Relaxed structures from a DFT study of Cu on Zn's site next to Si on Zn's site in ZnO (P63mc)

They can include metastable forms, forms that only their symmetry keeps from distorting, and reference structures, such as a clean host or a free molecule. Many lattices were held, and may come from another functional. Learned potentials proposed many of the starting structures, and made any amorphous part.

A supercell with the defect (1 Cu, 36 O, 1 Si and 34 Zn atoms, charge +1), relaxed in r2SCAN:
72
Lattice="1.6177 -8.4059 -5.2115 -1.6177 8.4059 -5.2115 9.7063 0 -5.2115" pbc="T T T"
O 8.082 -0.961 -13.666
Zn 9.704 -1.894 -13.031
Zn 8.153 0.901 -13.007
O 8.091 -4.523 -11.194
O 6.447 -1.852 -11.077
O 4.833 0.9 -11.095
O 6.45 3.765 -11.068
O 9.746 -1.847 -11.048
O 8.106 0.924 -11.032
O 8.021 6.567 -11.042
Zn 6.463 1.857 -10.482
Zn 8.091 4.684 -10.453
Zn 6.481 -3.736 -10.412
Zn 9.718 -3.727 -10.423
Zn 1.586 -0.938 -10.415
Zn 4.837 -0.935 -10.413
Zn 8.09 -0.939 -10.414
Zn 3.238 1.838 -10.406
Zn 4.835 4.643 -10.439
Cu 8.206 -6.045 -10.101
O 0.024 1.867 -8.453
O 6.437 1.853 -8.495
O 4.824 4.689 -8.488
O 8.1 4.67 -8.485
O 3.245 -3.73 -8.431
O 6.469 -3.714 -8.415
O 9.72 -3.714 -8.439
O 1.631 -0.95 -8.421
O 4.844 -0.941 -8.443
O 8.064 -0.924 -8.425
O 3.275 1.853 -8.42
O 1.638 4.662 -8.44
O 8.109 -6.635 -8.307
Zn 6.462 -1.854 -7.851
Zn 6.47 3.723 -7.911
Zn 6.448 -7.474 -7.845
Zn 1.607 -4.673 -7.829
Zn 4.856 -4.694 -7.835
Zn 8.104 -4.69 -7.844
Zn 3.241 -1.875 -7.85
Zn 9.689 -1.851 -7.81
Zn 1.632 0.938 -7.827
Zn 4.888 0.921 -7.786
Zn 8.055 0.972 -7.783
Zn -0.003 3.725 -7.819
Zn 3.252 3.718 -7.8
Zn 1.565 6.5 -7.811
Zn 4.884 6.511 -7.817
O 4.862 -4.694 -5.855
O 1.609 6.535 -5.859
O 3.223 -7.472 -5.812
O 1.648 -4.628 -5.849
O 4.713 0.559 -5.791
O 1.632 0.938 -5.847
O 8.04 0.99 -5.838
O 0.008 3.742 -5.843
O 3.256 3.703 -5.822
O 3.461 -1.801 -5.733
O 6.189 -1.731 -5.749
Zn 1.568 -6.524 -5.228
Zn 3.264 -3.805 -5.186
Si 4.812 -0.962 -5.217
Zn 1.599 -0.889 -5.195
Zn 8.076 -0.809 -5.199
Zn 3.256 1.847 -5.205
Zn 0.006 1.874 -5.202
Zn 1.627 4.655 -5.209
O 4.826 -0.968 -3.547
O 1.625 -0.929 -3.235
O 3.222 1.84 -3.24
O -0.008 1.867 -3.23
Zn 1.589 0.942 -2.572

A supercell with the defect (1 Cu, 36 O, 1 Si and 34 Zn atoms, charge +1), relaxed in HSE06:
72
Lattice="1.6177 -8.4059 -5.2115 -1.6177 8.4059 -5.2115 9.7063 0 -5.2115" pbc="T T T"
O 8.081 -0.955 -13.662
Zn 9.705 -1.892 -13.03
Zn 8.14 0.912 -13.006
O 8.085 -4.511 -11.177
O 6.442 -1.847 -11.082
O 4.834 0.903 -11.091
O 6.444 3.772 -11.054
O 9.747 -1.843 -11.047
O 8.105 0.926 -11.027
O 8.026 6.559 -11.042
Zn 6.463 1.861 -10.477
Zn 6.478 -3.732 -10.416
Zn 9.712 -3.726 -10.427
Zn 1.588 -0.938 -10.421
Zn 4.835 -0.933 -10.419
Zn 8.088 -0.939 -10.42
Zn 3.24 1.842 -10.407
Zn 4.827 4.643 -10.431
Zn 8.089 4.681 -10.444
Cu 8.228 -6.099 -10.137
O 0.022 1.865 -8.451
O 6.438 1.856 -8.487
O 4.823 4.688 -8.482
O 8.099 4.67 -8.475
O 3.246 -3.729 -8.431
O 6.47 -3.717 -8.417
O 9.717 -3.718 -8.441
O 1.631 -0.951 -8.424
O 4.843 -0.942 -8.447
O 8.061 -0.934 -8.43
O 3.273 1.853 -8.419
O 1.636 4.661 -8.438
O 8.107 -6.607 -8.289
Zn 3.242 -1.874 -7.856
Zn 6.456 -1.855 -7.857
Zn 6.47 3.725 -7.892
Zn 6.456 -7.46 -7.845
Zn 1.609 -4.673 -7.828
Zn 4.857 -4.692 -7.836
Zn 8.103 -4.682 -7.833
Zn 9.687 -1.856 -7.81
Zn 1.63 0.935 -7.829
Zn 4.886 0.919 -7.793
Zn 8.061 0.965 -7.797
Zn -0.007 3.723 -7.82
Zn 3.25 3.717 -7.797
Zn 1.565 6.501 -7.817
Zn 4.887 6.51 -7.822
O 4.858 -4.69 -5.854
O 8.081 0.962 -5.858
O 1.61 6.534 -5.864
O 3.231 -7.472 -5.813
O 1.647 -4.627 -5.846
O 4.704 0.553 -5.795
O 1.63 0.938 -5.848
O 0.005 3.744 -5.843
O 3.255 3.701 -5.82
O 3.462 -1.799 -5.729
O 6.182 -1.73 -5.748
Zn 1.577 -6.523 -5.227
Zn 3.262 -3.802 -5.184
Si 4.808 -0.962 -5.218
Zn 1.596 -0.884 -5.191
Zn 8.083 -0.82 -5.195
Zn 3.251 1.843 -5.204
Zn 0.005 1.877 -5.206
Zn 1.626 4.655 -5.212
O 4.825 -0.962 -3.552
O 1.622 -0.93 -3.232
O 3.225 1.842 -3.24
O -0.003 1.87 -3.233
Zn 1.592 0.942 -2.573

A supercell with the defect (1 Cu, 36 O, 1 Si and 34 Zn atoms, charge +1), relaxed in PBEsol:
72
Lattice="1.6177 -8.4059 -5.2115 -1.6177 8.4059 -5.2115 9.7063 0 -5.2115" pbc="T T T"
O 8.084 -0.96 -13.664
Zn 9.706 -1.896 -13.03
Zn 8.154 0.9 -13.001
O 8.094 -4.53 -11.188
O 6.45 -1.856 -11.079
O 4.836 0.902 -11.097
O 6.45 3.764 -11.07
O 9.743 -1.849 -11.048
O 8.104 0.925 -11.029
O 8.021 6.57 -11.04
Zn 6.462 1.858 -10.473
Zn 8.09 4.687 -10.451
Zn 6.48 -3.738 -10.412
Zn 9.721 -3.726 -10.42
Zn 1.588 -0.936 -10.416
Zn 4.84 -0.936 -10.419
Zn 8.089 -0.939 -10.411
Zn 3.238 1.839 -10.41
Zn 4.835 4.641 -10.438
Cu 8.225 -6.038 -10.096
O 0.023 1.866 -8.452
O 6.437 1.851 -8.49
O 4.827 4.684 -8.487
O 8.098 4.668 -8.483
O 3.244 -3.734 -8.435
O 6.47 -3.718 -8.417
O 9.723 -3.714 -8.438
O 1.629 -0.951 -8.423
O 4.845 -0.943 -8.448
O 8.064 -0.924 -8.424
O 3.271 1.852 -8.425
O 1.638 4.66 -8.44
O 8.114 -6.635 -8.317
Zn 3.241 -1.878 -7.856
Zn 6.461 -1.856 -7.851
Zn 6.471 3.72 -7.908
Zn 6.45 -7.469 -7.846
Zn 1.607 -4.675 -7.829
Zn 4.856 -4.694 -7.836
Zn 8.107 -4.688 -7.844
Zn 9.689 -1.851 -7.806
Zn 1.632 0.935 -7.827
Zn 4.882 0.918 -7.792
Zn 8.054 0.969 -7.776
Zn -0.002 3.723 -7.817
Zn 3.252 3.716 -7.801
Zn 1.564 6.499 -7.813
Zn 4.887 6.508 -7.82
O 4.861 -4.693 -5.858
O 1.649 -4.628 -5.85
O 1.61 6.535 -5.861
O 3.221 -7.47 -5.813
O 6.199 -1.734 -5.754
O 4.712 0.572 -5.798
O 1.628 0.94 -5.849
O 8.029 1.003 -5.829
O 0.006 3.743 -5.842
O 3.257 3.701 -5.824
O 3.449 -1.804 -5.74
Zn 1.568 -6.52 -5.225
Zn 3.265 -3.804 -5.185
Si 4.81 -0.96 -5.221
Zn 1.593 -0.885 -5.193
Zn 8.082 -0.8 -5.194
Zn 3.251 1.846 -5.204
Zn 0.004 1.877 -5.201
Zn 1.628 4.656 -5.212
O 4.826 -0.966 -3.539
O 1.623 -0.93 -3.235
O 3.221 1.84 -3.24
O -0.011 1.865 -3.229
Zn 1.588 0.941 -2.572

A supercell with the defect (1 Cu, 36 O, 1 Si and 34 Zn atoms, charge +1), relaxed in RPBE:
72
Lattice="1.6177 -8.4059 -5.2115 -1.6177 8.4059 -5.2115 9.7063 0 -5.2115" pbc="T T T"
O 8.082 -0.969 -13.668
Zn 9.702 -1.901 -13.029
Zn 8.162 0.893 -13.01
O 8.077 -4.529 -11.218
O 6.444 -1.85 -11.067
O 4.826 0.898 -11.09
O 6.452 3.762 -11.08
O 9.749 -1.855 -11.045
O 8.114 0.922 -11.034
O 8.011 6.574 -11.045
Zn 6.463 1.853 -10.495
Zn 4.839 4.65 -10.454
Zn 8.092 4.686 -10.467
Zn 6.483 -3.735 -10.401
Zn 9.702 -3.743 -10.427
Zn 1.58 -0.938 -10.41
Zn 4.837 -0.933 -10.392
Zn 8.095 -0.943 -10.411
Zn 3.233 1.843 -10.398
Cu 8.161 -6.058 -10.115
O 6.44 1.85 -8.509
O 0.026 1.866 -8.462
O 4.821 4.695 -8.499
O 8.101 4.667 -8.496
O 3.246 -3.73 -8.427
O 6.47 -3.716 -8.405
O 9.718 -3.72 -8.443
O 1.628 -0.952 -8.415
O 4.848 -0.935 -8.422
O 8.07 -0.921 -8.422
O 3.282 1.852 -8.412
O 1.64 4.665 -8.44
O 8.103 -6.661 -8.314
Zn 8.105 -4.711 -7.86
Zn 6.466 3.722 -7.941
Zn 6.435 -7.491 -7.838
Zn 1.606 -4.675 -7.835
Zn 4.856 -4.701 -7.836
Zn 3.24 -1.875 -7.838
Zn 6.47 -1.854 -7.839
Zn 9.695 -1.855 -7.813
Zn 1.634 0.938 -7.831
Zn 4.899 0.931 -7.768
Zn 8.053 0.974 -7.781
Zn 0 3.724 -7.824
Zn 3.255 3.722 -7.8
Zn 1.576 6.504 -7.802
Zn 4.879 6.513 -7.808
O 4.858 -4.692 -5.856
O 1.645 -4.623 -5.854
O 3.211 -7.467 -5.803
O 4.766 0.585 -5.765
O 1.648 0.942 -5.849
O 7.991 1.011 -5.83
O 0.012 3.743 -5.847
O 3.257 3.709 -5.822
O 1.609 6.542 -5.849
O 3.466 -1.785 -5.733
O 6.203 -1.731 -5.745
Zn 1.547 -6.521 -5.238
Zn 3.261 -3.795 -5.188
Si 4.825 -0.955 -5.211
Zn 1.606 -0.89 -5.198
Zn 8.067 -0.8 -5.204
Zn 0.017 1.874 -5.207
Zn 3.275 1.853 -5.206
Zn 1.63 4.66 -5.206
O 4.831 -0.973 -3.536
O 1.631 -0.932 -3.235
O 3.216 1.834 -3.239
O -0.009 1.862 -3.232
Zn 1.585 0.936 -2.565
